Calculated properties

DFT-PBEsol predicts that fcc Rh symmetric tilt Σ5 (210)/[001] GB with O solute (solute coverage of one atom per 0.81 nm²) (remark: only its sign in r2SCAN was checked against measurements) has a Rice-Wang change in the work of separation per solute atom (negative if embrittling) (solute at its most stable site on either fracture surface) of -2.10 eV.

DFT-PBEsol predicts that B segregated at the Σ5 (310)[001] symmetric tilt grain boundary in bcc Mo (solute coverage of one atom per 0.78 nm²) (remark: only its sign in r2SCAN was checked against measurements) has a Rice-Wang change in the work of separation per solute atom (negative if embrittling) (solute at its most stable site on either fracture surface) of 0.54 eV.

rev-vdW-DF2 predicts that interstitial H at the coincidence interface of Al3Sc(111) with two sheets of graphene (one solute per 0.87 nm² of interface, 3:16 surface-cell match, rotation angle 30°, graphene under 1.8% and 1.8% in-plane strain) (remark: the same calculation in r2SCAN missed its lab check; an idealized interface, with no sites tried inside the graphene) has a Rice-Wang change in the work of separation per solute atom (negative if embrittling) (solute on the graphene fracture surface) of 1.87 eV.

RPBE gives O at the coincidence interface of Rh(111) with Ta-terminated WC-type TaN(0001) (one solute atom per 1.00 nm², matched at 16:13 surface cells, rotated by 13.9°, TaN strained by 1.5% and 1.5%) (remark: the same calculation in r2SCAN missed its lab check; an idealized interface, with no sites tried inside the TaN; the conductor would break within itself first) a Rice-Wang change in the work of separation per solute atom (negative if embrittling) (solute on the Rh fracture surface) of 0.29 eV.

DFT-PBEsol gives Si-site B at the (111) twin boundary in NiSi (MnP structure type) (solute coverage of one atom per 1.14 nm²) (remark: not checked against measurements; the cut leaves faces that lie above the crystal's plain ones) a Rice-Wang change in the work of separation per solute atom (negative if embrittling) (solute at its most stable site on either fracture surface) of 0.00 eV.

DFT-r2SCAN gives interstitial N at the coincidence interface of Al3Sc(111) with Ru(0001) (one solute atom per 0.87 nm², matched at 3:13 surface cells, rotated by 16.1°, Ru strained by 2.7% and 2.7%) (remark: this method missed its lab check; an idealized interface, with no sites tried inside the Ru; the conductor would break within itself first) a Rice-Wang change in the work of separation per solute atom (negative if embrittling) (solute on the Al3Sc fracture surface) of 0.01 eV and a change in the work of separation per area (solute on the Al3Sc fracture surface) of 0.00 J/m².

RPBE predicts that boron solute at the Σ3[1-10](111) symmetrical tilt grain boundary in body-centered cubic tungsten (solute coverage of one atom per 0.70 nm²) (remark: only its sign in r2SCAN was checked against measurements) has a Rice-Wang change in the work of separation per solute atom (negative if embrittling) (solute at its most stable site on either fracture surface) of 1.13 eV.

DFT-r2SCAN predicts that interstitial F at the metastable form of the coincidence interface of Al3Sc(111) with N-terminated wurtzite AlN(000-1) (1.16 nm² of interface per solute atom, surface cell ratio 4:13, relative rotation 13.9°, residual AlN strain 3.2% / 3.2%) (remark: this method missed its lab check; an idealized interface, with no sites tried inside the AlN; the clean interface may be only metastable; the conductor would break within itself first; the fracture surfaces are metastable) has a Rice-Wang change in the work of separation per solute atom (negative if embrittling) (solute on the Al3Sc fracture surface) of -1.57 eV and a change in the work of separation per area (solute on the Al3Sc fracture surface) of -0.22 J/m².

DFT-r2SCAN gives Th-doped Σ7 (321)[-111] symmetric tilt grain boundary in fcc Ir (solute coverage of one atom per 0.83 nm²) (remark: only its sign was checked against measurements) a Rice-Wang change in the work of separation per solute atom (negative if embrittling) (solute left where the cleavage finds it) of -2.69 eV and a change in the work of separation per area (solute left where the cleavage finds it) of -0.52 J/m².

DFT-PBEsol gives As substituting for Si at the (114)[1-10] symmetric tilt grain boundary in C11b WSi2 (one solute atom per 0.82 nm²) (remark: not checked against measurements) a Rice-Wang change in the work of separation per solute atom (negative if embrittling) (solute at its most stable site on either fracture surface) of -1.31 eV.

DFT-PBEsol gives Si replacing Cu at the (101)[010] STGB in θ-CuAl2 (solute coverage of one atom per 0.92 nm²) (remark: not checked against measurements; a lower structure of the clean boundary exists) a Rice-Wang change in the work of separation per solute atom (negative if embrittling) (solute at its most stable site on either fracture surface) of -0.58 eV.

r2SCAN+rVV10 predicts that interstitial N at the coincidence interface of C54 TiSi2(001) with two sheets of graphene (one solute atom per 0.59 nm², matched at 1:4 surface cells, rotated by 0.1°, graphene strained by -2.8% and -3.4%, with a the shortest axis and c the longest) (remark: the same calculation in r2SCAN missed its lab check; an idealized interface, with no sites tried inside the graphene; may not be fully relaxed) has a Rice-Wang change in the work of separation per solute atom (negative if embrittling) (solute on the graphene fracture surface) of 5.81 eV and a change in the work of separation per area (solute on the graphene fracture surface) of 1.58 J/m².

RPBE gives fcc Al symmetric tilt Σ5 (310)/[001] GB with Mg solute (solute coverage of one atom per 1.01 nm²) (remark: only its sign in r2SCAN was checked against measurements) a Rice-Wang change in the work of separation per solute atom (negative if embrittling) (solute left where the cleavage finds it) of 0.19 eV.

RPBE predicts that Cl substituting for Si at the coincidence interface of B20 CoSi(001) with Ta-terminated WC-type TaN(0001) (1.54 nm² of interface per solute atom, surface cell ratio 8:21, relative rotation 0°, residual TaN strain -0.5% / -1.5%) (remark: the same calculation in r2SCAN missed its lab check; an idealized interface, with no sites tried inside the TaN; the interface was relaxed in a higher electronic state; the host has moments that may be an artifact; the conductor would break within itself first) has a Rice-Wang change in the work of separation per solute atom (negative if embrittling) (solute on the CoSi fracture surface) of -2.76 eV.

RPBE predicts that C segregated to the Ir(111)/Ru(0001) coherent interface (areal solute density 1/0.77 nm⁻², commensurate 1:1 surface cells, θ = 0°, ε(Ru) = 0.5%, 0.5%) (remark: the same calculation in r2SCAN missed its lab check; an idealized interface, with no sites tried inside the Ru; the conductor would break within itself first) has a Rice-Wang change in the work of separation per solute atom (negative if embrittling) (solute on the Ir fracture surface) of -1.68 eV.

RPBE gives hydrogen at the coincidence-lattice interface between the (001) faces of Mo and TiN (0.79 nm² of interface per solute atom, surface cell ratio 8:9, relative rotation 45°, residual TiN strain -0.7% / -0.7%) (remark: the same calculation in r2SCAN missed its lab check; an idealized interface, with no sites tried inside the TiN) a Rice-Wang change in the work of separation per solute atom (negative if embrittling) (solute on the Mo fracture surface) of -0.61 eV.

RPBE gives fcc Cu symmetric tilt Σ5 (310)/[001] GB with Te solute (solute coverage of one atom per 0.81 nm²) (remark: only its sign in r2SCAN was checked against measurements) a Rice-Wang change in the work of separation per solute atom (negative if embrittling) (solute left where the cleavage finds it) of -1.36 eV.

RPBE predicts that C segregant at the N-terminated Cu(111)/WC-type TaN(0001) coincidence interface (0.66 nm² of interface per solute atom, surface cell ratio 4:3, relative rotation 30°, residual TaN strain -0.6% / -0.6%) (remark: the same calculation in r2SCAN missed its lab check; an idealized interface, with no sites tried inside the TaN; the fracture surfaces are metastable) has a Rice-Wang change in the work of separation per solute atom (negative if embrittling) (solute on the TaN fracture surface) of -0.65 eV.

RPBE gives the Al atom at the [1-210]-axis symmetric tilt grain boundary on the (10-12) plane of hcp Ru (solute coverage of one atom per 0.69 nm²) (remark: only its sign in r2SCAN was checked against measurements) a Rice-Wang change in the work of separation per solute atom (negative if embrittling) (solute at its most stable site on either fracture surface) of -0.43 eV.

RPBE predicts that Al substituting for Co at the coincidence interface of Si-terminated CoSi2(111) with Ru(0001) (one solute atom per 0.86 nm², matched at 7:13 surface cells, rotated by 5.2°, Ru strained by 2% and 2%) (remark: the same calculation in r2SCAN missed its lab check; an idealized interface, with no sites tried inside the Ru; the conductor would break within itself first) has a Rice-Wang change in the work of separation per solute atom (negative if embrittling) (solute on the CoSi2 fracture surface) of 0.25 eV.

DFT-r2SCAN gives P incorporated on the Si sublattice where Si-terminated CoSi2(111) meets β-Si3N4(0001) in a coincidence lattice (0.49 nm² of interface per solute atom, surface cell ratio 4:1, relative rotation 0°, residual Si3N4 strain -1.2% / -1.2%) (remark: this method missed its lab check; an idealized interface, with no sites tried inside the Si3N4; the fracture surfaces are metastable) a Rice-Wang change in the work of separation per solute atom (negative if embrittling) (solute on the CoSi2 fracture surface) of -0.92 eV and a change in the work of separation per area (solute on the CoSi2 fracture surface) of -0.30 J/m².

RPBE+D4 gives interstitial C at the coincidence interface of tetragonal MoSi2(110) with two sheets of graphene (one solute per 0.71 nm² of interface, 4:13 surface-cell match, rotation angle 13.9°, graphene under 2.1% and 1.8% in-plane strain) (remark: the same calculation in r2SCAN missed its lab check; an idealized interface, with no sites tried inside the graphene) a Rice-Wang change in the work of separation per solute atom (negative if embrittling) (solute on the graphene fracture surface) of 5.65 eV.

RPBE gives interstitial C at the metastable form of the coincidence interface of RuAl(110) with O-terminated α-quartz SiO2(0001) (1.26 nm² of interface per solute atom, surface cell ratio 10:6, relative rotation 0°, residual SiO2 strain 1.1% / -1%) (remark: the same calculation in r2SCAN missed its lab check; an idealized interface, with no sites tried inside the SiO2; the partner has distorted; the clean interface may be only metastable; the host has moments that may be an artifact; the interface was relaxed in a higher electronic state; the conductor would break within itself first; the fracture surfaces are metastable; the bare oxygen-rich face may have a lower form) a Rice-Wang change in the work of separation per solute atom (negative if embrittling) (solute on the RuAl fracture surface) of -0.26 eV.

DFT-r2SCAN predicts that Cu at the Ru(0001)/N-terminated wurtzite AlN(000-1) coincidence interface (0.76 nm² of interface per solute atom, surface cell ratio 4:3, relative rotation 30°, residual AlN strain 0.5% / 0.5%) (remark: this method missed its lab check; an idealized interface, with no sites tried inside the AlN) has a Rice-Wang change in the work of separation per solute atom (negative if embrittling) (solute on the Ru fracture surface) of -0.30 eV and a change in the work of separation per area (solute on the Ru fracture surface) of -0.06 J/m².